Simulation summary

Calculations on GaAlO3 [Cm, no. 8] (under uniaxial strain of +1% in the [001] direction) with PBEsol yield a volume per atom of 10.0 Å^3/atom. Calculations on V3W4N7 [P3m1, no. 156] (under uniaxial strain of +1.6% in the [0001] direction) with r2SCAN yield a volume per atom of 9.6 Å^3/atom.